Simulation summary

Sc4IrPd2Sn [R-3m, #166] by r²SCAN -> ρλ along the worst axis 23.0 ×10⁻¹⁶ Ω m²
YSc2N [R-3m, #166] by r²SCAN -> heat of formation -0.97 eV/atom